formula; symmetry; system; theory; result
2H-GaAs; -; Pd_Ga defect, 1/18 substitution; DFT-r2SCAN; "lattice constant a 3.991 Å; lattice constant c 6.598 Å; mean distance from the doped site to its 4 nearest neighbours 2.442 Å; change in volume per atom 0.032 %"
cubic WO3; -; Ni_W defect, 1/8 substitution; DFT-r2SCAN; "lattice constant a 3.782 Å; mean distance from the doped site to its 6 nearest neighbours 1.896 Å; change in volume per atom -1.116 %"
InGa4Sb5; I-4; Si substituting for Ga, 1 in 12; DFT-r2SCAN; "lattice constant a 9.843 Å; lattice constant c 6.240 Å; mean distance from the doped site to its 4 nearest neighbours 2.634 Å; change in volume per atom 0.761 %"
Pd5Ag7Sn3Sb; Pm; -; DFT-r2SCAN; "lattice constant a 5.901 Å; lattice constant b 4.706 Å; lattice constant c 10.14 Å"
YFe4Ni8; C2/m; -; DFT-r2SCAN; "lattice constant a 9.525 Å; lattice constant b 8.290 Å; lattice constant c 4.690 Å"
Ag3CuCo2Sn2; R-3m; Pt substituting for Cu, 1 in 4; DFT-PBEsol; "lattice constant a 4.410 Å; lattice constant c 21.98 Å; mean distance from the doped site to its 8 nearest neighbours 2.700 Å; change in volume per atom 0.946 %"
Mn3Ni; P6_3/mmc; -; DFT-r2SCAN; "lattice constant a 4.927 Å; lattice constant c 3.935 Å; density 8.974 g/cm³; mean distance to the nearest neighbour 2.392 Å; shortest distance between two atoms 2.369 Å"
cubic BaMoO3; -; Ce_Ba defect, dopant: Ce, 12.5%; DFT-PBEsol; "lattice constant a 4.006 Å; mean distance from the doped site to its 12 nearest neighbours 2.758 Å; change in volume per atom -0.750 %"
Ti6NO; R-3; C_O defect, 1/4 substitution; DFT-r2SCAN; "lattice constant a 5.134 Å; lattice constant c 14.48 Å; mean distance from the doped site to its 6 nearest neighbours 2.101 Å; change in volume per atom 0.704 %"
Fe2CoCuN; P4/mmm; P_N defect, 1/8 substitution; DFT-PBEsol; "lattice constant a 3.735 Å; lattice constant c 3.697 Å; mean distance from the doped site to its 6 nearest neighbours 2.151 Å; change in volume per atom 2.955 %"
Y3HfNi8; R3m; -; DFT-r2SCAN; "lattice constant a 4.986 Å; lattice constant c 24.46 Å"
Sr4IrO6; R-3c; Pb_Ir defect, 1/4 substitution; DFT-r2SCAN; "lattice constant a 9.831 Å; lattice constant c 11.91 Å; mean distance from the doped site to its 6 nearest neighbours 2.195 Å; change in volume per atom 2.185 %"